Calculated properties

With r2SCAN, we obtain for sample 23 of the Si0.5Ge0.5/amorphous Ti0.50(Si,Ge)0.50 junction with P in place of Si at site 1 of plane 3 (coordination shell: 4 Si) a volume added by the dopant of -1.72 Å³, an energy left once the dopant is taken out of 0.00030 eV and a volume change left once the dopant is taken out, in size of 0.038 Å³.
With r2SCAN, we obtain for Sb-doped a-Ti0.50Si0.50/Si contact sample 7 (dopant on Si site 1, layer 1, coordination: 3 Ti + 3 Si) a volume added by the dopant of 10.7 Å³, an energy left once the dopant is taken out of 0.027 eV and a volume change left once the dopant is taken out, in size of 2.9 Å³.
With r2SCAN, we obtain for In for Si in plane 4 (site 4, with 4 Si as neighbours) at a contact of amorphous Ti0.50Si0.50 on Si, sample 9 a volume added by the dopant of 6.88 Å³, an energy left once the dopant is taken out of 0.0015 eV and a volume change left once the dopant is taken out, in size of 0.28 Å³.
Calculations on B-doped a-Ni0.50Si0.50/Si contact sample 4 (dopant on Si site 3, layer 1, coordination: 2 Ni + 3 Si) with r2SCAN yield a volume added by the dopant of -10.3 Å³, an energy left once the dopant is taken out of 0.00063 eV and a volume change left once the dopant is taken out, in size of 0.34 Å³.
Calculations on the Sn-for-Si substitution at plane 2, site 1 (4-fold coordinated by Si) in a-Mo0.33Si0.67-on-Si contact sample 3 with r2SCAN yield a volume added by the dopant of 4.71 Å³, an energy left once the dopant is taken out of 0.040 eV and a volume change left once the dopant is taken out, in size of 1.3 Å³.
Calculations on Sn for Si in plane 1 (site 2, with 1 Ti and 4 Si as neighbours) at a contact of amorphous Ti0.50Si0.50 on Si, wide sample 9 with r2SCAN yield a volume added by the dopant of 11.4 Å³, an energy left once the dopant is taken out of -0.047 eV and a volume change left once the dopant is taken out, in size of 1.9 Å³.
With r2SCAN, we obtain for B-doped a-Ti0.50Si0.50/Si contact sample 16 (dopant on Si site 2, layer 2, coordination: 1 Ti + 3 Si) a volume added by the dopant of -12.9 Å³, an energy left once the dopant is taken out of 0.00025 eV and a volume change left once the dopant is taken out, in size of 0.32 Å³.
Calculations on the As-doped a-Ti0.50(Si,Ge)0.50/Si0.5Ge0.5 contact (sample 22, dopant on Ge site 3 in plane 5, with 2 Ge and 2 Si neighbors) with r2SCAN yield a volume added by the dopant of 1.71 Å³, an energy left once the dopant is taken out of 0.00079 eV and a volume change left once the dopant is taken out, in size of 0.40 Å³.